We ran isotropic Eliashberg theory in r2SCAN on AlB2-type YB₂ (No. 191) and found that its r2SCAN-based critical temperature within the isotropic Migdal–Eliashberg formalism is 0.9 K.